Calculated properties

compound  case  functional  result
gaseous Zr(iPr)Cl3⁻  doublet, anion of: trichloro(isopropyl)zirconium  ωB97X-D3(BJ)  Hirshfeld spin on each Cl 0.04
gaseous HfEtCl3⁻  doublet, anion of: trichloro(ethyl)hafnium  ωB97X-D3(BJ)  Hirshfeld spin on each Cl 0.04
gaseous In(CH2tBu)Cl2⁻  doublet, anion of: dichloro(neopentyl)indium  ωB97X-D3(BJ)  Hirshfeld spin on each Cl 0.07
gaseous P(tBu)Cl2⁻  doublet, anion of: (tert-butyl)dichlorophosphine  ωB97X-D3(BJ)  Hirshfeld spin on each Cl 0.12
gaseous TaCl3Br2⁺  doublet, rearranged, cation of: dibromotrichlorotantalum  ωB97X-D3(BJ)  Hirshfeld spin on each Cl 0.00; minimum stockholder (Hirshfeld) spin population at an individual Br atom 0.49; maximum Hirshfeld atomic spin population for Br 0.50